First-principles data

r2SCAN predicts that Mn in hcp Ru at the symmetric tilt grain boundary with boundary plane (20$\bar{2}$1) and rotation axis [1$\bar{2}$10] (one solute atom per 0.72 nm²) (remark: only its sign was checked against measurements; the host has moments that may be an artifact) has a ΔW$_{sep}$ per solute atom (Rice-Wang), solute at the most stable site of either fracture surface, negative for embrittlement of -0.49 eV and a change in work of separation per unit area (solute at its most stable site on either fracture surface) of -0.11 J m-2. HSE06 ΔSCF on r²SCAN+rVV10 geometries gives a Mo atom (in Cl2MoO2; bonded to 2 O and 2 Cl, and to 2 F of the surface) of reacted MoO2Cl2 (turned into Cl2FMoO2 (with F from the slab, on F and Ga)) on GaN(10-10), with one F on each top Ga and one H on each top N (coverage 1.01 per nm²) (remark: not checked against measurements; other products may be lower; less sure, as electrons probably drifted into a level that the hole pulls down; less sure for a transition metal in a compound) a ΔBE(Mo 3d5/2) vs. Mo bonded to 2 O and 2 Cl in MoO$_{2}$Cl$_{2}$(g) of -0.39 eV. HSE06 gives V_O with added H near the a-Al$_{2}$O$_{3}$/a-SiO$_{2}$ interface (0.5 Å into the amorphous Al2O3 from interface 2) (remark: one site in one model; shallow levels aren't counted; the passivant doesn't stay bonded at the defect; includes a wider rearrangement of the stack; probably a metastable form; its depth differs with its charge) a lowest-formation-energy charge state with the Fermi level at the valence band edge of amorphous Al$_{2}$O$_{3}$ of 3 e and a most stable charge state when E$_{F}$ lies at the CBM of a-Al$_{2}$O$_{3}$ of -1 e. r2SCAN gives an O atom (bonded to 3 In and 1 Zn at 1.95 to 2.21 Å) in amorphous In-Ga-Zn-O (In:Ga:Zn = 3:1:1) (defect-free, quenched sample 6) (remark: such values missed their lab check; a learned potential made the glass) a NQCC C_Q for ¹⁷O of -1.54 MHz and a η (EFG) of 0.89. r²SCAN+rVV10 predicts that adsorbed W(CO)$_{6}$ on β-Ga$_{2}$O$_{3}$(010) after fluorination to 2.9 terminal plus 8.7 bridging F per nm² (coverage 0.73 per nm², intact) (remark: not checked against measurements; the surface is metastable, as it has a lower form) has an energy of adsorption, negative when adsorption is favorable of -1.10 eV. r²SCAN on HSE06 geometries gives a Cd-for-Al substitution in α-Al$_{2}$O$_{3}$ (charge 0, spin 1/2, about C1 symmetry, nucleus: Al with 6 O at 1.84 to 1.97 Å, 1.89 Å from the atom with the most spin) a ²⁷Al C$_{Q}$ of -2.56 MHz and a Voronoi spin population of the atom of -0.003 electrons. optB88-vdW//rev-vdW-DF2 gives the bond-breaking step Si$_{2}$H$_{6}$* → SiH$_{3}$SiH$_{2}$* + H* on fluorine-precovered molybdenum (321), 10.8 F nm⁻² (1.11 nm² cell) (remark: the same calculation in rev-vdW-DF2 missed its lab check on clean surfaces' barriers; the saddle is mainly another motion than the bond's breaking) a TS energy vs. gas-phase reactant of -0.85 eV. RPBE at r²SCAN's lattice predicts that a vacancy of O next to interstitial H in cubic Sc2O3 in Ia-3 (charge +1, C1 symmetry) (remark: the H fills the vacancy) has a ⟨d(H–Sc)⟩ over 4 Sc neighbors of the defect H of 2.211 Å. DD-r²SCAN predicts that a La-for-Hf substitution neighboring a C-for-O substitution in monoclinic HfO$_{2}$ in P2$_{1}$/c (in its lowest form at each charge) (remark: not checked against measurements) has a lowest principal elastic dipole moment at charge -1 and E$_{F}$ = E$_{v}$ (positive sign: defect expands the lattice) of 19.4 eV, a median eigenvalue of P$_{ij}$ for q = -1 and E$_{F}$ = E$_{v}$ (positive = lattice expansion) of 22.5 eV and a largest principal value of the elastic dipole tensor in charge state -1 with the Fermi level at the VBM (positive for lattice expansion) of 32.2 eV. rev-vdW-DF2 gives the band of the symmetric Si-Cl stretch of Cl bonded to Si (one mode per cell) at the reacting site after the step SiH2Cl2(g) → SiHCl2* + H* (at the two atoms of one dimer (bare Ge and bare Ge)) on adsorbate-free Ge(001)-(2x1) (2.6 nm² cell) (remark: not checked against measurements; the product may have lower forms) an IR intensity per cell with the field normal to the surface of 37 km/mol. transition-state theory with Eckart tunneling on r²SCAN-D4//ωB97X-D3(BJ) gives the gas-phase protolysis Sn(CH3)2(NH2)2 + NH3 → Sn(CH3)(NH2)3 + CH4 (remark: the same calculation in ωB97M-V missed its lab check on rates) a base-10 logarithm of the limiting high-pressure rate constant k$_{∞}$ in cm³ molecule⁻¹ s⁻¹ at 100 °C of -32.8, a base-10 logarithm of the limiting high-pressure rate constant k$_{∞}$ in cm³ molecule⁻¹ s⁻¹ at 200 °C of -28.9, a base-10 logarithm of the limiting high-pressure rate constant k$_{∞}$ in cm³ molecule⁻¹ s⁻¹ at 300 °C of -26.1 and a base-10 logarithm of the limiting high-pressure rate constant k$_{∞}$ in cm³ molecule⁻¹ s⁻¹ at 400 °C of -24.2. HSE06 predicts that Cu at an interstitial site in ordered In$_{0.25}$Al$_{0.75}$As in P$\bar{4}$3m (an ordered alloy) (remark: a lower state may be missing; less sure for a partly filled d or f shell; a charge may not be stable; this method missed its lab check) has a transition level ε(+/0) measured from the VBM of 2.07 eV, a transition level ε(+/0) measured down from the CBM of 0.08 eV, a transition level ε(0/−) measured from the VBM of 2.10 eV and a transition level ε(0/−) measured down from the CBM of 0.05 eV. rev-vdW-DF2 gives the reaction CoCp(CO)2* → Co(CO)2* + (Cp)* on Co/Si-terminated CoSi(100) precovered with 14.1 Si per nm² (1.56 nm² cell) (remark: this method missed its lab check on clean surfaces' barriers; the barrier may be too high, as the path starts above the reactants' lowest state; the surface itself rearranges; DFT didn't follow the whole path) a TS energy vs. gas-phase reactant of -0.73 eV. r²SCAN with HSE06 band edges predicts that Ar at an interstitial site in Al$_{7}$BN$_{8}$ in Cm (an ordered alloy) (remark: the carriers may be the host's own; a lower state may be missing) has a zero-phonon transition energy for hole capture by the q = -1 defect of 3.83 eV, a reorganisation energy λ for hole capture by a centre of charge -1 of 1.89 eV, an average phonon energy ⟨ħω⟩ for hole trapping at a defect of charge -1 of 66 meV, a ΔE$_{b}$ (classical, nonradiative hole capture, q = -1) of 0.50 eV and an emission FWHM at 300 K for hole capture in charge state -1 of 0.90 eV. r²SCAN-D4/SMD//B3LYP-D4 gives the aqueous cleavage of the In-O bond of In(OH)2(H2O)-OSn(OH)3 (a cluster model of an oxide of In, Ga, Zn or Sn, such as IGZO or ITO) by HCl (3 further explicit waters, etchant at 1 mol/L, its parts already together, a path on which the metal first binds the new group) (remark: this method missed its lab check; the metal has fewer neighbors than in many solids, so may react far more easily than its film; the metal may hold too few waters; ωB97M-V's barriers on metals are below measured ones; forms with a further bridge, which can be much lower, were left out) an effective activation Gibbs energy at 25 °C (maximum rise above the lowest preceding minimum, reactants included) of 44.4 kJ mol⁻¹ and a log10 k (Eyring, per bond, k in s⁻¹, 25 °C, 1 M preassociated etchant) of 5.0. r2SCAN gives a Ga atom (bonded to 4 O; 3.69 Å from the defect) at interstitial H (charge +1; as a hydroxyl; nearest metals Ga at 2.4 Å, Zn at 2.4 Å, Ga at 2.9 Å, Zn at 3.0 Å and In at 3.3 Å) in amorphous In-Ga-Zn-O (In:Ga:Zn = 2:1:2) (remark: such values missed their lab check; a learned potential made the glass) a ⁷¹Ga quadrupole coupling constant (C_Q) of -14.8 MHz and a η (EFG) of 0.44.